SbInSeTe<sub>2</sub>, neutral Va<sub>Te</sub> (next to 3 Sb) in a sheet, calculated in a cell of 35 atoms by PBEsol => thickness excluding van der Waals radii 6.752 Å, mean outward relaxation of the nearest neighbours around the defect -0.091 Å, maximum host-atom displacement 0.176 Å
Sb<sub>2</sub>Se<sub>3</sub>, neutral Va<sub>Sb</sub> (6-fold site) in a sheet, calculated in a cell of 30 atoms by PBEsol => thickness excluding van der Waals radii 5.800 Å, mean outward relaxation of the nearest neighbours around the defect -0.033 Å, maximum host-atom displacement 0.440 Å
AlCl3, neutral vacant Cl site in a sheet, 32-atom cell by r2SCAN => thickness excluding van der Waals radii 2.919 Å, mean outward relaxation of the nearest neighbours around the defect -0.015 Å, maximum host-atom displacement 0.247 Å
SnGeC<sub>2</sub>, neutral Va<sub>Ge</sub> in a sheet, calculated in a cell of 32 atoms by PBEsol => thickness excluding van der Waals radii 0.000 Å, mean outward relaxation of the nearest neighbours around the defect 0.011 Å, maximum host-atom displacement 0.285 Å
TlF-I, sheet, 4L by rev-vdW-DF2 (remark: doubtful) => thickness excluding van der Waals radii 21.63 Å, average interlayer distance d 6.157 Å
InGaSSe, neutral Va<sub>Ga</sub> in a sheet, calculated in a cell of 36 atoms by r2SCAN => thickness excluding van der Waals radii 5.049 Å, mean outward relaxation of the nearest neighbours around the defect -0.571 Å, maximum host-atom displacement 1.139 Å
GaTe, neutral Va<sub>Te</sub> in a sheet, calculated in a cell of 36 atoms by PBE => thickness excluding van der Waals radii 5.333 Å, mean outward relaxation of the nearest neighbours around the defect -0.288 Å, maximum host-atom displacement 0.355 Å
PtSSe, neutral Pt<sub>S</sub> in a sheet, calculated in a cell of 36 atoms by PBEsol => thickness excluding van der Waals radii 2.777 Å, mean outward relaxation of the nearest neighbours around the defect 0.015 Å, maximum host-atom displacement 0.029 Å